S vacancy near the a-Al2O3/monolayer-MoS2 interface, 1.5 Å into monolayer MoS2 from interface 2, site bonded to 3 Mo
functional: HSE06+D3(BJ)
remark: one site in one model; a broken-symmetry spin state; this method missed its lab check
isotropic Mo-95 hyperfine coupling of the atom with the most spin (charge state -1): 41.7 MHz